| Crystal | Symmetry | Case | Theory | Remark | on-site magnetic moment of Re in the 0 charge state, integrated over the PAW sphere [μ_B] |
|---|---|---|---|---|---|
| MgZn3Se4 | P-43m | substitutional Re impurity at the Mg site, alloy with an ordered atomic arrangement | DFT (r2SCAN) | the spin is unsure | 3.72 |